formula, space group, system, experimental value, functional, remark, result
YCI, -, "yttrium-site lutetium (Lu_Y) in a sheet, sublattice concentration 1/8", -, GGA-PBE, -, DOS within ~0.4 eV of EF 0.262 states/eV per atom
As2Se3, -, sheet, -, HSE06@PBE, -, E_vac − E_VBM 5.6 eV
SbP2, #11, -, -, LDA, -, volume per atom 20 Å³/atom
B2 cobalt aluminide, -, "(1 1 0) slab, 12.0 Å slab", -, GGA-PBEsol, -, E_vac − EF 5.0 eV
Si3CGe2, Imm2, "(100) surface, 5.4 Å film", -, GGA-PBEsol, -, E_vac − EF 5.0 eV
KMo2AgC2, P-6m2, "neutral C vacancy, 24-atom cell, from the pure elements", -, revPBE, doubtful: it includes the strain energy of another functional's geometry, defect formation energy 0.8 eV
ordered Sn0.5Ge0.5, #186, "(11-20) slab, hydrogen-terminated film, 6.5 Å thick", -, PBE+D3(BJ), -, conduction band minimum below the vacuum level 3.2 eV
α-cristobalite germanium dioxide, #92, "(0 0 1) slab, 5.5 Å slab", -, revPBE, doubtful: it includes the strain energy of another functional's geometry, specific surface energy 1.3 J m⁻²
Cd5HgS3Te2Se, Pm, -, -, Stillinger-Weber (force field), -, Hill shear modulus 27.52 GPa; E_Hill 70.38 GPa; maximum phonon frequency at Γ (simulation cell) 357.3 1/cm; mixing energy relative to Cd5HgS3Te3 and Cd5HgS3Se3 in the Pm structure 3.344 meV/atom; Poisson's ratio (Voigt–Reuss–Hill average) 0.279; vL (polycrystal) 3.910 km s⁻¹
RhPd, P4/mmm, "(110) surface, 5.8 Å film", -, GGA-PBE, -, E_vac − EF 5.0 eV
ordered PbTe0.25Se0.75, -, isolated sheet, -, GGA-PBE, doubtful: the cell and its end members may not have kept one structure, alloy formation energy referenced to the corresponding PbSe and PbTe sheets 16.66 meV/atom
copper, #225, "(1 1 1) slab, 12.6 Å slab", "work function = 4.86 eV (single crystal, (111) face, photoelectric)", GGA-PBE, -, E_vac − EF 4.8 eV